Calculated properties

amorphous In-Ga-Zn oxide (In:Ga:Zn = 1:1:2), O atom (bonded to 2 In and 2 Zn; 2.50 Å from the defect) at interstitial H (charge -1; as H on metal; nearest metals Zn at 1.7 Å, In at 1.9 Å, Zn at 2.3 Å, Zn at 2.9 Å and Ga at 3.1 Å) by LAK on r2SCAN geometries (remark: such values missed their lab check; a learned potential made the glass; usually not the lowest form at this charge; includes a lasting rearrangement of the glass) => ¹⁷O quadrupolar coupling constant C_Q -1.97 MHz
gas-phase dissociative electron attachment e⁻ + SnMeI3 → SnI3 + CH3⁻ by r2SCAN-D4//ωB97X-D3(BJ) (remark: not checked against measurements) => thermodynamic energy threshold E_thr at 0 K 2.44 eV
gaseous CF3CH=CHF, name: (E)-1,3,3,3-tetrafluoropropene by binary-encounter-Bethe (BEB) theory on Hartree-Fock orbitals with an ωB97M-V threshold (remark: not checked against measurements) => electron collisional ionisation rate coefficient in a Maxwellian plasma with kT_e = 2 eV 5.5e-17 m³/s, electron collisional ionisation rate coefficient in a Maxwellian plasma with kT_e = 3 eV 5.6e-16 m³/s, electron collisional ionisation rate coefficient in a Maxwellian plasma with kT_e = 5 eV 4.8e-15 m³/s, electron collisional ionisation rate coefficient in a Maxwellian plasma with kT_e = 10 eV 3.5e-14 m³/s
sinoite (Si2N2O), vacancy–O defect pair (Va(Si)–O(N)), charge 0, spin 1/2, about C1 symmetry, nucleus: N with 1 N at 1.39 Å and 2 Si at 1.79 to 1.89 Å, 1.39 Å from the atom with the most spin by HSE => ¹⁴N isotropic hyperfine coupling constant 14.4 MHz, axial part b of the ¹⁴N hyperfine interaction (A∥ = a_iso + 2b) 17.9 MHz, ¹⁴N NQCC 4.36 MHz, quadrupole asymmetry parameter 0.77, N↑ − N↓ in the atom's Voronoi cell 0.335 electrons, site-projected net spin of s character (PAW sphere) 0.009 electrons
α-Al2O3, Ge at the Al position, charge 0, spin 1/2, about C3 symmetry, nucleus: O with 3 Al at 1.84 to 1.96 Å and 1 Ge at 1.97 Å, 1.97 Å from the atom with the most spin, mean of 3 alike by r2SCAN on HSE06 geometries (remark: this charge is never the stable one; in a test radical the isotropic part was over 25% off the all-electron value) => isotropic part of the ¹⁷O hyperfine tensor -140 MHz, oxygen-17 anisotropic hyperfine constant b, defined by A∥ = a + 2b -20.6 MHz
Ga2O3 in the amorphous phase, O atom (bonded to 3 Ga at 1.83 to 1.85 Å), pristine structure from quench run 3 by r²SCAN (remark: such values missed their lab check; a learned potential made the glass) => ¹⁷O quadrupolar coupling constant C_Q 5.19 MHz, η (EFG) 0.33
Ga segregated to the coincidence interface between Cu(111) and Ru(0001), area per solute 0.72 nm², surface cell ratio 13:12, relative rotation 16.1°, residual Ru strain -2.7% / -2.7% by RPBE (remark: the same calculation in r2SCAN missed its lab check; an idealized interface, with no sites tried inside the Ru; the conductor would break within itself first) => Rice-Wang embrittlement energy per solute atom, signed negative for embrittlers and positive for cohesion enhancers, solute ending up on the Ru fracture surface -0.02 eV
single Cl adatom on the Ag(111) surface by transition-state theory on RPBE with r2SCAN+rVV10's prefactor (remark: the same calculation in r2SCAN+rVV10 missed its lab check on barriers; only a scale, as the barrier is under 3 kT) => k_hop per path along the easiest direction (T = 25 °C) 2.4e+11 s⁻¹, k_hop per path along the easiest direction (T = 100 °C) 3.6e+11 s⁻¹, k_hop per path along the easiest direction (T = 250 °C) 5.8e+11 s⁻¹, k_hop per path along the easiest direction (T = 400 °C) 7.6e+11 s⁻¹